First-principles data

We ran EAM (force field) on NiAuAl4 [P3m1] (remark: doubtful: it relaxed to a cell whose proportions differ from the given one's by over 8%) and found that its bulk modulus is 94 GPa.
We ran rVV10 on CoPtSi2 [Pmc21] and found that its average volume per atom is 14 A^3/atom.
When Ce2GeCl2 [P-3m1] (at a pressure of 8 GPa) is calculated with rev-vdW-DF2, the magnetization M is 0.3 Bohr magnetons per atom.
When AlB2-type NbB2 [P6/mmm] is calculated with HSEsol, the density of states N(E) averaged over approximately EF ± 0.2 eV is 0.281 states/eV per atom and the average Fermi velocity is 9.793 10⁵ m/s.
We ran PET-OMat-S (machine-learned potential) on LiPt3 [Pm-3m] (on the lattice of ErPt3) and found that its Hill-averaged shear modulus GH is 28.03 GPa, its VRH Young's modulus is 72.74 GPa, its elastic stiffness coefficient c11 is 88.34 GPa, its elastic stiffness coefficient c12 is 45.54 GPa, its elastic stiffness coefficient c44 is 33.59 GPa and its isotropic Poisson ratio (VRH) is 0.297.
When Ag4C4N4Te3S [Pm] (+1.5% biaxial strain in the (001) plane) is calculated with evGW0@r2SCAN, the computed direct gap Eg,dir is 3.053 eV and the median photon energy hν for optical transitions is 6.875 eV.
When Sn4SSe3 [C2/m] (-1.6% uniaxial strain along [001]) is calculated with SCAN, the strain energy per atom is 1.384 meV/atom and the tension-positive uniaxial stress is -0.991 GPa.
When orthorhombic SrSnO3 [Pnma] (+1.8% [001]/[010] shear strain) is calculated with HSE06, the average nearest-neighbor distance is 2.146 Å, the shortest Sn nearest-neighbour distance is 2.053 Å and the maximum first-shell bond length around tin is 2.062 Å.
We ran r2SCAN on RuMo2Si2 [C2/m] and found that its avg. NN distance at the Ru site (4 neighbors) is 2.332 Å.
When hcp Ta [P63/mmc] is calculated with LDA, the density of states N(E) averaged over approximately EF ± 0.2 eV is 1.198 states/eV per atom and the average Fermi velocity is 5.414 10⁵ m/s.
We ran BLYP on Cs2Lu2Bi2S [I4/mmm] (ε_[100] = +1.6%, uniaxial) and found that its density of states N(E) averaged over approximately EF ± 0.2 eV is 0.282 states/eV per atom.
When CaCrH6 [R-3] is calculated with HSE06 (remark: doubtful: the cell is unstable against strain in DFT), the elastic stiffness coefficient c11 is 81.92 GPa, the elastic stiffness coefficient c12 is 16.31 GPa, the elastic stiffness coefficient c13 is 26.16 GPa, the elastic stiffness coefficient c33 is 48.89 GPa and the elastic stiffness coefficient c44 is -13.53 GPa.
When Hf3ZrIn2C2 [P-3m1] (P-3m1 order with 0% unlike pairs) is calculated with BEEF-vdW (remark: doubtful: it includes the strain energy of another functional's geometry), the E_form is -0.7 eV/atom.
When Bi2WO6 [Aea2] (-1% isotropic strain within the (100) plane) is calculated with HSE06, the computed direct gap Eg,dir is 3.431 eV, the strain energy per atom is 1.129 meV/atom and the mean in-plane stress σ∥ (positive = tensile) is -1.196 GPa.
When Au2Mo2O7 [P-1] is calculated with PBE0-1/3, the computed E_gap is 3.3 eV.
We ran HSE06 on MnHgTe2 [R-3m] (up-up-down-down spin configuration) and found that its largest local spin magnetic moment μ_spin is 3.904 μB.
We ran MACE-MPA-0 (machine-learned potential) on K2AgAsSeS3 [Cm] and found that its frequency of the lowest Γ-point optical mode (negative values denote imaginary frequencies) is 43.12 cm^-1.
When TaNb3Pt2Si4 [Cm] is calculated with PET-OMat-S (machine-learned potential), the average volume per atom is 16 A^3/atom.
When NaCl-type RaO is calculated with HSE06, the isotropic Poisson ratio (VRH) is 0.291, the aggregate compressional wave velocity VP is 3.597 km/s, the polycrystalline shear wave velocity is 1.953 km/s and the elastic-constant Debye temperature TD is 227.2 K.
We ran LAK on ZrFePt4 [F-43m] and found that its computed E_gap is 0.0 eV.
We ran PBEsol on Li3RhH6 [C2/m] and found that its conduction-band effective mass is 0.91 m_e.
When ZrIrAl [P-62m] is calculated with PET-MAD-S 1.6 (machine-learned potential), the E_form is -1.0 eV/atom.
We ran HSE06 on Ru2CuAl [P4/mmm] (remark: doubtful: it includes the strain energy of another functional's geometry) and found that its E_form is -0.2 eV/atom.
We ran PBEsol on SrTaCl7 [P21/m] (remark: doubtful) and found that its conduction-band effective mass is 1.91 m_e.
When C4H11NO2S [Pmn21] (+2.25% [100]/[001] shear strain) is calculated with HISS, the computed direct gap Eg,dir is 8.883 eV and the orientationally averaged effective hole mass (harmonic average) is 1.447 m_e.
We ran PBEsol on Pb2ScBiO6 [R-3] (ε_[0001] = +1.5%, uniaxial) and found that its strain energy per atom is 1.067 meV/atom and its tension-positive uniaxial stress is 1.738 GPa.
When MoWGe4 [Cmmm] (at 12 GPa) is calculated with r2SCAN, the maximum first-shell bond length around tungsten is 2.710 Å and the (V − V0)/V0 is -5.562 %.
When Hf3Si4C2Ge5 [R3m] is calculated with PBEsol, the density of states N(E) averaged over approximately EF ± 0.4 eV is 0.461 states/eV per atom.
When La3TiO4Cl5 [Pnma] (-3% biaxial strain in the (100) plane) is calculated with PET-OMat-S (machine-learned potential), the strain energy per atom is 12.86 meV/atom and the mean in-plane stress σ∥ (positive = tensile) is -3.585 GPa.
When TaNb5W4Co2 [I4mm] is calculated with PET-OMat-S (machine-learned potential) (remark: without LO-TO splitting), the top zone-centre optical mode is 241 cm^-1.
We ran vdW-DF-cx+SOC on Co4Pd4Pt5 [I4/m] and found that its computed E_gap is 0.0 eV.
When Ba2TlNbO6 [I4/m] is calculated with MACE-MPA-0 (machine-learned potential), the E_form is -2.5 eV/atom.